| compound | system | functional | remark | result |
|---|---|---|---|---|
| hydrogenated a-SiCN containing 21 atom % H (Si46N32C26H28 supercell) | reaction Si-N + HF → Si-F + H-N of one molecule with one Si-N bond, at one 1.77 Å bond picked for a low transition state, with the attacked Si bonded to 1 H and 3 N, and the leaving N to 3 Si at angles of 113° and 116° to the bond | rev-vdW-DF2 on r2SCAN+rVV10 geometries | the same calculation in r2SCAN+rVV10 missed its lab check on reaction energies; the glass is a bond-switching model; this glass's gap and easiest reactions may be those of defects | reaction energy relative to the gas-phase molecule and the pristine glass (negative = exothermic) -1.11 eV |
| Ge–H bond-breaking reaction between the OH⁻ anion and the Ge model cluster GeH(GeH3)2-H with water as solvent | 2 further explicit waters, etchant at 1 mol/L, associative path | r2SCAN-D4/SMD//B3LYP-D4 | this method missed its lab check | complexation free energy at 25 °C (reactant complex minus separated reactants) 28.4 kJ mol⁻¹; ΔG of TS1 for Ge-O bond formation at 25 °C with respect to the separate reactants 80.3 kJ mol⁻¹; ΔG(INT1, adduct) at 25 °C relative to separated reactants 79.0 kJ mol⁻¹; Gibbs free energy change at 25 °C from the separated reactants to the second intermediate, with the bond broken and a new group bonded to the central atom 101.5 kJ mol⁻¹; G(TS3, H transfer) − G(isolated reactants) at 25 °C 94.7 kJ mol⁻¹; relative Gibbs energy of the post-reaction complex (25 °C, separated reactants as zero) 10.8 kJ mol⁻¹ |
| bare MgO(100) surface | reaction Mg* + 2 Hacac(g) → Mg vacancy holding 2 H + Mg(acac)2(g) at a top Mg atom (originally bonded to 5 O), 1.41 nm² cell | HSE06-D3(BJ)//r2SCAN+rVV10 | r2SCAN+rVV10 missed its lab check on which materials etch | net reaction energy per atom removed 0.18 eV |
| CoAl(110) slab with one As atom substituted at the Co site 4.1 Å below its Al/Co-terminated surface | - | rev-vdW-DF2 | this method missed its lab check on pure metals | substitution energy ΔE_sub (As source: AsH3 gas minus 3/2 H2, Co sink: bulk ferromagnetic Co) 2.22 eV |
| free-standing (100) slab of polar orthorhombic (Pca21) HfO2 with 6 cation layers | polar axis c, at +1.5% biaxial strain, bare | r2SCAN+rVV10 | this method missed its lab check; it may have no barrier to the lower form; only metastable | Δd_1,2/d_bulk (cation layers counted from the surface, average of both surfaces) 1.4 %; Δd_2,3/d_bulk (cation layers counted from the surface, average of both surfaces) 1.1 %; Δd_3,4/d_bulk (cation layers counted from the surface, average of both surfaces) 0.8 % |
| Mo vacancy near the interface of h-BN on monolayer MoS2 | 3.1 Å into the monolayer MoS2 from interface 2, at a site bonded to 6 S | HSE06+D3(BJ) | one site in one model; the carrier is trapped on other atoms nearby; this method missed its lab check | isotropic Mo-95 hyperfine coupling constant of the atom with the largest spin density, charge state +1 40.1 MHz |
| amorphous form of InGaZnO4 | 12 O atoms (those within 4 Å of the defect) at interstitial H (charge -1; as H on metal; nearest metals In at 1.9 Å, Ga at 2.0 Å, Zn at 2.6 Å, Ga at 3.1 Å and Zn at 3.4 Å) | r2SCAN | not checked against measurements; a learned potential made the glass; usually not the lowest form at this charge; without the cell's charged background, about 0.2 eV higher per unit of positive charge | average initial-state O 1s BE shift vs. the same atoms in the defect-free cell -0.11 eV |
| clean Mo(110) | surface Mo atom (bonded to 10 Mo, and to C of the adsorbate; level with the adsorbate-free surface's top heavy atom; one of 2 alike) beside intact adsorbed pyridine, coverage 0.89 per nm² | r2SCAN on r2SCAN+rVV10 geometries | - | Bader atomic charge q(Mo) in the electronic ground state 0.10 e; Q_Bader of Mo (final state, incl. core-hole charge) -0.35 e; difference between the highest and lowest initial-state Mo 3d5/2 shifts of like atoms 0.17 eV |
| clean W(110) | reaction Hf(NEtMe)4 → C12H31HfN4* + H* (by C-H scission; Hf(NEtMe)4 = tetrakis(ethylmethylamido)hafnium) at a full inhibitor layer of trimethoxy(propyl)silane (bound by Si(nPr)(OMe)3 → SiC5H13O2* + CH2O* + ½ H2; 2.0 per nm²), 1.48 nm² cell, gas at 10 Pa | transition-state theory on rev-vdW-DF2//r2SCAN+rVV10 | not checked against measurements; a product has no bond to the surface, and might desorb; an unconfirmed saddle; assumes that the H is carried off; the inhibitors move aside, over an unknown barrier; with estimated vibrations | common logarithm of the net per-site reaction rate in s⁻¹ at 150 °C, competition from other reactions ignored -14.7; common logarithm of the net per-site reaction rate in s⁻¹ at 250 °C, competition from other reactions ignored -13.3; common logarithm of the net per-site reaction rate in s⁻¹ at 350 °C, competition from other reactions ignored -12.3 |
| Si36O75H6 model of amorphous SiO2 with a 1:6 OH-to-Si ratio | one Ne atom | transition-state theory on r2SCAN on r2SCAN+rVV10 geometries | not checked against measurements; the glass is a bond-switching model; uncertain by an order of magnitude or more; a real film may be far more permeable; in some cells the top is approximate, as no saddle converged | median log10 gas permeability over 5 cells (mol·m⁻¹·s⁻¹·Pa⁻¹, dilute limit, 25 °C) -20.8; median log10 gas permeability over 5 cells (mol·m⁻¹·s⁻¹·Pa⁻¹, dilute limit, 200 °C) -18.2; median log10 gas permeability over 5 cells (mol·m⁻¹·s⁻¹·Pa⁻¹, dilute limit, 400 °C) -16.9 |
| alpha-quartz silica | N substituting for O, charge 0, spin 1/2, about C1 symmetry, nucleus: O with 2 Si at 1.61 Å, 2.66 Å from the atom with the most spin | r2SCAN on HSE06 geometries | - | ¹⁷O quadrupolar coupling constant C_Q -4.92 MHz; local spin population from Voronoi analysis 0.031 electrons |
| amorphous InZnO_x (In/Zn = 1/1) | In atom (with a share of the trapped electrons; neighbours O at 2.13, 2.18, 2.21, 2.22 and 2.62 Å; nearest metal In at 2.93 Å; 2.56 Å from the defect) at interstitial H (charge -1; as a hydroxyl; nearest metals Zn at 2.5 Å, In at 2.6 Å, In at 2.7 Å, Zn at 2.8 Å and In at 2.8 Å) | LAK ΔSCF on r2SCAN geometries | not checked against measurements; a learned potential made the glass; it may ionize in a larger cell; metals trap two of the electrons, and in HSE06 such forms are almost never as stable as charge +1; includes a lasting rearrangement of the glass; without the cell's charged background, about 0.2 eV higher per unit of positive charge | core-electron binding energy shift ΔCEBE of In 3d from the In mean in the defect-free film -0.36 eV |
| gaseous MoCl3(NH2) | name: amidotrichloromolybdenum | PBE0-D3(BJ)//ωB97X-D3(BJ) | the singlet is spin-contaminated, so the true gap is probably about twice this | relative electronic energy of the singlet (triplet = 0) 0.29 eV |
| HN(CH3)2 on Al/Ni-terminated NiAl(110) | - | rev-vdW-DF2 | this method missed its lab check | adsorption energy E_ads (negative = bound) -1.11 eV; ΔE_form with CH4, NH3 and H2 gases as the energy reference 0.78 eV |
| hydroxylated α-Al2O3(0001) surface (15.3 bridging OH nm⁻²) | reaction O-AlMe(OiPr)* + O3 → O-Al(OiPr)(OOOMe)* (oxidant's insertion; following O-H* + AlMe2(OiPr) → O-AlMe(OiPr)* + CH4; the grafted Al is bonded to one O and one OH of the surface), 1.37 nm² cell | transition-state theory on ωB97M-V//r2SCAN+rVV10 | not checked against measurements; a barrierless path may exist; a higher saddle may lie on the way; a lower path may exist; one determinant describes ozone poorly; the saddle covers only a later part of the step; the saddle may be that of another motion | log₁₀ of the first-order rate constant for crossing the barrier from the start of the path, in s⁻¹, at 100 °C 10.3; log₁₀ of the first-order rate constant for crossing the barrier from the start of the path, in s⁻¹, at 200 °C 10.7; log₁₀ of the first-order rate constant for crossing the barrier from the start of the path, in s⁻¹, at 300 °C 11.0; log₁₀ of the first-order rate constant for crossing the barrier from the start of the path, in s⁻¹, at 400 °C 11.1 |
| gaseous TiFCl | name: chlorofluorotitanium | ωB97M-V//ωB97X-D3(BJ) | the singlet is spin-contaminated, so the true gap is probably about twice this | relative electronic energy of the singlet (triplet = 0) 0.34 eV |
| amorphous InGaO_x (In/Ga = 3/1) | In atom (bonded to 6 O; 3.04 Å from the defect) at an O vacancy holding two H (charge +2; as one H on metal and a hydroxyl; the missing O was bonded to 1 In and 2 Ga; nearest metals Ga at 1.7 Å, Ga at 2.2 Å, In at 2.4 Å, In at 3.2 Å and Ga at 3.4 Å) | r2SCAN | not checked against measurements; a learned potential made the glass; includes a lasting rearrangement of the glass; without the cell's charged background, about 0.2 eV higher per unit of positive charge; with the core hole its sign may differ | initial-state ΔBE(In 1s) vs. the In mean in the defect-free film 0.31 eV; In 1s binding energy shift in the initial-state approximation, relative to the same atom without the defect 0.33 eV |
| complex of Mg-for-Al and Hf-for-Al substitutions at a (10-10)-plane 180° domain wall in the wurtzite phase of AlN | the zigzag inversion boundary IDB*, charge 0, defect at (0.333, 0.667, 0) and (-0.667, -0.333, 0) of the non-polar parent's cell, one defect per 93 Å² of wall | r2SCAN+rVV10 | - | shortest magnesium bond at the most stable domain-wall position 1.97 angstrom; q_Bader(Mg) at the most stable domain-wall site 1.69 e; shortest hafnium bond at the most stable domain-wall position 1.96 angstrom; q_Bader(Hf) at the most stable domain-wall site 2.32 e; distance from Mg to its nearest bonded neighbour in the preferred domain 1.99 angstrom; QTAIM (Bader) net charge of Mg in its favored domain 1.69 e |
| TiN(001)/amorphous HfO2/TiN(001) with an excess of 5.2 O atoms nm⁻² | Ti atom (bonded to 5 N at 1.97 to 2.14 Å; 2.3 Å from the defect's centre; in the electrode's outer plane) at an O vacancy (2.1 Å into the amorphous HfO2 from the electrode's outer plane) in a stack | r2SCAN ΔSCF | atoms' shifts narrowly missed their lab check; one small model of the interface; the stack has a lower, rebuilt form; includes a wider rearrangement of the stack; atoms move off their sites | change in the same atom's Ti 2p binding energy on introducing the defect -0.67 eV |
| all-amorphous Al2O3-on-InGaZnO4 stack | O atom (bonded to 3 Al at 1.78 to 1.82 Å; 2.9 Å from the defect's centre; 1.5 Å into the amorphous Al2O3 from the interface) at an O vacancy with added N (charge 0; spin moment 1 μB; 0.6 Å into the amorphous InGaZnO4 from the interface) in a stack | HSE06 ΔSCF | atoms' shifts narrowly missed their lab check; one small model of the interface; the mean of any spin-split line | change in the same atom's O 1s binding energy on introducing the defect -0.09 eV |
| Hf on the Al site at the 180° domain boundary on the (21-30) plane in wurtzite AlN | an IDB* with a kink every 2½ cells, whose step moves those kinks, at +4% biaxial strain across the polar axis, charge +1, one defect per 83 Å² of wall | r2SCAN+rVV10 | - | shortest hafnium bond at the most stable domain-wall position 2.04 angstrom; q_Bader(Hf) at the most stable domain-wall site 2.38 e; distance from Hf to its nearest bonded neighbour in the preferred domain 2.06 angstrom; QTAIM (Bader) net charge of Hf in its favored domain 2.37 e |
| a-In–Ga–Zn–O with cation ratio In:Ga:Zn = 5:1:3 | Ga atom (bonded to 5 O; 3.26 Å from the defect) at interstitial H (charge +1; as a hydroxyl; nearest metals In at 2.5 Å, In at 2.7 Å, Zn at 2.8 Å, In at 2.9 Å and In at 3.0 Å) | HSE06 on r2SCAN geometries | such values missed their lab check; a learned potential made the glass | ⁷¹Ga quadrupolar coupling constant C_Q -26.6 MHz |
| perovskite SrTiO3 with 1 Zr for Ti in 4 formula units | stress-free | HSE06 on r2SCAN+rVV10 geometries | not checked against measurements | E_form from 0.75 perovskite-type SrTiO3 and 0.25 perovskite-type SrZrO3 56.6 meV per formula unit |
| reaction Ni(iPr-dad)2* → Ni(iPr-dad)* + iPr-dad* on Ni/Si-terminated NiSi(111) | iPr-dad: 1,4-diisopropyl-1,4-diazabutadiene | harmonic transition-state theory on optB88-vdW//rev-vdW-DF2 | the same calculation in rev-vdW-DF2 missed its lab check on barriers; the surface itself rearranges; the path may rise further; only an estimate, as no saddle converged | log₁₀(k_−1/s⁻¹), reverse step, per site with θ = 1 for each reacting adsorbate, T = 300 °C -25.8 |